DFT results

the product complex for the gas-phase abstraction reaction MoI₄ + SiH₃ → MoI₃ + SiH₃I (quartet) was studied in PBE0-D3(BJ)//ωB97X-D3(BJ) (remark: not checked against measurements), where its enthalpy at 298 K relative to the separated reactants equals -117.7 kJ/mol. Within PBE0-D3(BJ)//ωB97X-D3(BJ), the product complex of the gas-phase protolysis Ru(C2H5)Cp(CO)2 + CH3OH → Ru(C2H5)(CH3O)(CO)2 + CpH (singlet) (remark: not checked against measurements) is found to have an enthalpy at 298 K relative to the separated reactants of 103.9 kJ/mol. Within PW6B95-D3(BJ)//ωB97X-D3(BJ), the reactant complex of the gas-phase oxidative addition Ru(tmm)(CO)2 + HI → RuH(tmm)I(CO)2 (singlet; tmm: trimethylenemethane) (remark: not checked against measurements) is found to have an enthalpy at 298 K relative to the separated reactants of -73.9 kJ/mol. an intermediate in the gas-phase exchange of ligands between ScCl₃ and AlH₃ to give ScHCl₂ and AlH₂Cl (singlet, with both the old and the new bonds) was studied in PW6B95-D3(BJ)//ωB97X-D3(BJ) (remark: not checked against measurements), where its enthalpy at 298 K relative to the separated reactants equals -149.4 kJ/mol. the reactant complex of the gas-phase abstraction Pt(CH3)2(cod) + Cl → Pt(cyclo[CH2CH2CHCHCH2CHCHCH])(CH3)2 + HCl (doublet; cod: 1,5-cyclooctadiene) was studied in PBE0-D3(BJ)//ωB97X-D3(BJ) (remark: not checked against measurements), where its enthalpy at 298 K relative to the separated reactants equals -140.3 kJ/mol. the pre-reactive complex for the protonolysis reaction SiHCl₃ + HN(CH₃)₂ → SiCl₃N(CH₃)₂ + H₂ in the gas phase (singlet) was studied in PBE0-D3(BJ)//ωB97X-D3(BJ) (remark: not checked against measurements), where its enthalpy at 298 K relative to the separated reactants equals -31.2 kJ/mol. the association complex formed by TaF₅ and SiH(CH₃)₃ in the gas phase before they exchange ligands to yield TaHF₄ and SiF(CH₃)₃ (singlet) was studied in PBE0-D3(BJ)//ωB97X-D3(BJ) (remark: not checked against measurements), where its enthalpy at 298 K relative to the separated reactants equals -43.4 kJ/mol. Within ωB97M-V//ωB97X-D3(BJ), the reactant complex of the gas-phase reaction Ru(cyclo[CHCHCHCHN])(EtCp) + Si(OH)4 → Ru(cyclo[CHCHCHCHN])(OSi(OH)3) + EtCpH (singlet; second reactant: a molecular model of a silanol, in a model with no Si-H; surface modeled: silica; EtCpH: 1-ethylcyclopentadiene) (remark: not checked against measurements) is found to have an enthalpy at 298 K relative to the separated reactants of -51.1 kJ/mol. Within ωB97M-V//ωB97X-D3(BJ), the post-reaction complex of the ligand exchange WOCl₄ + Zn(C₂H₅)₂ → WO(C₂H₅)Cl₃ + Zn(C₂H₅)Cl in the gas phase (singlet) (remark: not checked against measurements) is found to have an enthalpy at 298 K relative to the separated reactants of -136.9 kJ/mol. Within r2SCAN-D4//ωB97X-D3(BJ), the product complex of the gas-phase ligand exchange Ga(CH3)3 + TiCl4 → Ga(CH3)2Cl + Ti(CH3)Cl3 (singlet) (remark: not checked against measurements) is found to have an enthalpy at 298 K relative to the separated reactants of -41.3 kJ/mol. the pre-reactive complex for the protonolysis reaction NbF₅ + CH₃OH → Nb(CH₃O)F₄ + HF in the gas phase (singlet) was studied in PBE0-D3(BJ)//ωB97X-D3(BJ) (remark: not checked against measurements), where its enthalpy at 298 K relative to the separated reactants equals -85.6 kJ/mol. the reactant complex of the gas-phase ligand exchange Pt(CH3)3Cp + AlH3 → PtH(CH3)2Cp + AlH2(CH3) (singlet) was studied in PW6B95-D3(BJ)//ωB97X-D3(BJ) (remark: not checked against measurements; a run didn't converge), where its enthalpy at 298 K relative to the separated reactants equals -73.5 kJ/mol. the reactant-complex minimum along the gas-phase reaction coordinate for NH₃ + Si(O)(OSiH₃)₂ → Si(OH)(NH₂)(OSiH₃)₂ (singlet; second reactant: a molecular model of a silanone, which is an Si=O; surface modeled: silica) was studied in PBE0-D3(BJ)//ωB97X-D3(BJ) (remark: not checked against measurements), where its enthalpy at 298 K relative to the separated reactants equals -139.5 kJ/mol. the pre-reactive complex of the abstraction ScCl₃ + SiH₃ → ScCl₂ + SiH₃Cl in the gas phase (doublet) was studied in PW6B95-D3(BJ)//ωB97X-D3(BJ) (remark: not checked against measurements), where its enthalpy at 298 K relative to the separated reactants equals -52.0 kJ/mol. Within ωB97M-V//ωB97X-D3(BJ), the product complex of the gas-phase reaction NH3 + Si(OH)3(Si(OH)3) → SiH(OH)3 + Si(OH)3(NH2) (singlet; second reactant: a molecular model of an oxygen vacancy, which is an Si-Si bond; surface modeled: silica) (remark: not checked against measurements) is found to have an enthalpy at 298 K relative to the separated reactants of -142.8 kJ/mol. an intermediate of the gas-phase ligand exchange TiBr4 + Al(N(CH3)2)3 → Ti(N(CH3)2)Br3 + Al(N(CH3)2)2Br (singlet, with both the old and the new bonds) was studied in PW6B95-D3(BJ)//ωB97X-D3(BJ) (remark: not checked against measurements), where its enthalpy at 298 K relative to the separated reactants equals -122.4 kJ/mol. Within PBE0-D3(BJ)//ωB97X-D3(BJ), the post-reaction complex of the ligand exchange Al(C₂H₅)₃ + Si₂H₆ → AlH(C₂H₅)₂ + CH₃CH₂SiH₂SiH₃ in the gas phase (singlet) (remark: not checked against measurements) is found to have an enthalpy at 298 K relative to the separated reactants of -38.3 kJ/mol. the reactant complex of the gas-phase reaction MoOCl4 + SiH(OSiH3)3 → MoH(O)Cl3 + SiCl(OSiH3)3 (singlet; second reactant: a molecular model of a hydride; surface modeled: silica) was studied in ωB97M-V//ωB97X-D3(BJ) (remark: not checked against measurements), where its enthalpy at 298 K relative to the separated reactants equals -46.2 kJ/mol. the post-reaction complex of the ligand exchange Rh(CH₂CHCH₂)₃ + SiH₂Cl₂ → Rh(CH₂CHCH₂)₂Cl + SiH₂ClCH₂CHCH₂ in the gas phase (singlet) was studied in PW6B95-D3(BJ)//ωB97X-D3(BJ) (remark: not checked against measurements), where its enthalpy at 298 K relative to the separated reactants equals -22.1 kJ/mol. the pre-reaction adduct of Mo(CO)₅ and Si(NH₂)(OSiH₃)₃ on the gas-phase pathway to MoH(NHSi(OSiH₃)₃)(CO)₅ (singlet; second reactant: a molecular model of an amino group on oxide; surface modeled: silicon oxynitride) was studied in r2SCAN-D4//ωB97X-D3(BJ) (remark: not checked against measurements), where its enthalpy at 298 K relative to the separated reactants equals -118.7 kJ/mol. the reactant complex of the gas-phase reaction Al(CH3CH(CH3)O)(CH3)2 + SiCl(OSiH3)3 → Al(CH3)2Cl + Si(OSiH3)3(OCH(CH3)2) (singlet; second reactant: a molecular model of a chloride; surface modeled: silica) was studied in r2SCAN-D4//ωB97X-D3(BJ) (remark: not checked against measurements), where its enthalpy at 298 K relative to the separated reactants equals -100.3 kJ/mol. Within r2SCAN-D4//ωB97X-D3(BJ), the association complex formed by WOCl₄ and BH₃ in the gas phase before they exchange ligands to yield WH(O)Cl₃ and BH₂Cl (singlet) (remark: not checked against measurements) is found to have an enthalpy at 298 K relative to the separated reactants of -66.5 kJ/mol. an intermediate in the gas-phase exchange of ligands between Al(CH₃)₂Cl and Al(C₂H₅)₃ to give Al(C₂H₅)(CH₃)Cl and Al(C₂H₅)₂(CH₃) (singlet, with both the old and the new bonds) was studied in ωB97M-V//ωB97X-D3(BJ) (remark: not checked against measurements), where its enthalpy at 298 K relative to the separated reactants equals -89.1 kJ/mol. Within r2SCAN-D4//ωB97X-D3(BJ), the reactant complex of the gas-phase ligand exchange AlCl3 + SiH2I2 → AlCl2I + SiH2ClI (singlet) (remark: not checked against measurements) is found to have an enthalpy at 298 K relative to the separated reactants of -42.3 kJ/mol.